DFT results

Task: estimate the HSE12s result for gold at the rhodium position (AuRh) (14-fold site) in Sc₃RhPt₃ (#148) (1 in 4).
Answer: density of states within about 0.4 eV of the Fermi level 0.393 states/eV per atom

Q: What does r2SCAN+D3(BJ) give for the neutral sulfur vacancy (VS) (site 1 of 10) in Hf₂Zr₂NbS₁₀ (#156) (45-atom cell)?
A: The density of states within about 0.4 eV of the Fermi level is 0.336 states/eV per atom.

Task: estimate the TM result for the neutral sulfur vacancy (Vac(S)) (site 1 of 7) in W₃VS₇Se (#6) (24-atom cell).
Answer: density of states within about 0.4 eV of the Fermi level 0.259 states/eV per atom, spin polarisation near the Fermi level -9.84 %, net spin moment of the cell 1.242 μB and largest spin moment on one atom 0.655 μB

Task: estimate the DFT-PBEsol result for Y₂Pd₉Te (#123).
Answer: density of states within about 0.4 eV of the Fermi level 0.537 states/eV per atom

Q: What does hybrid DFT (HSE06) give for Mg₃YNi₈ (#160)?
A: The density of states within about 0.4 eV of the Fermi level is 0.571 states/eV per atom.

Q: What does hybrid DFT (HSE06) give for La₃BiSe₂ (#164)?
A: The density of states within about 0.4 eV of the Fermi level is 0.402 states/eV per atom.

Q: What does DFT (r2SCAN) give for Zr substituting for Sc in SrScSb (I4/mmm) (1 in 10)?
A: The density of states within about 0.4 eV of the Fermi level is 0.981 states/eV per atom.

Q: What does SOGGA11 give for W₃ReS₇Se (#156)?
A: The density of states within about 0.4 eV of the Fermi level is 0.217 states/eV per atom.

Q: What does DFT-PBEsol give for zirconium at the hafnium position (ZrHf) (site 2 of 2) in Hf₃TiN₄ (#65) (8.33% Zr)?
A: The density of states within about 0.4 eV of the Fermi level is 0.376 states/eV per atom.

Task: estimate the rev-vdW-DF2 result for the neutral tungsten vacancy (VW) in W₄Mo (#87) (25-atom cell).
Answer: density of states within about 0.4 eV of the Fermi level 0.538 states/eV per atom

Q: What does DFT (r2SCAN) give for Al substituting for Pd (4-fold site) in Pd2Si (P31m) (1 in 18)?
A: The density of states within about 0.4 eV of the Fermi level is 0.194 states/eV per atom.

Q: What does r2SCAN+SOC give for neutral bismuth on the copper site (BiCu) (4-fold site) in Cu₇BiO₁₂ (#204) (40-atom cell)?
A: The density of states within about 0.4 eV of the Fermi level is 0.350 states/eV per atom.